DFT results

PBEsol on r2SCAN+rVV10 geometries run on unsupported 6-cation-layer HfO2 (-111) slab cleaved from the monoclinic P21/c phase, bare, doped with 1 Mg for Hf and 1 O vacancy per 44 Å² cell, dopants in the outermost cation layer (remark: not checked against measurements) finished: solution energy (taking up rock-salt MgO and giving off monoclinic HfO2) = 0.245 eV per Mg, change in the vacuum level difference across the slab relative to the undoped slab (surface closer to the dopants minus surface farther away) = -0.29 eV
PBEsol on r2SCAN+rVV10 geometries run on isolated slab of 8 cation layers cleaved from bulk α-Al2O3 (corundum, R-3c) along the (10-10) plane, indexed on a 4.8 × 4.8 × 13.0 Å cell, 2×1 cell, bare, doped with 2 Mg for Al and 1 O vacancy per 123 Å² cell, dopants in the second cation layer (remark: not checked against measurements; includes a move of the O vacancy to the surface) finished: solution energy (taking up rock-salt MgO and giving off corundum) = 0.281 eV per Mg, change in the vacuum level difference across the slab relative to the undoped slab (surface closer to the dopants minus surface farther away) = 0.10 eV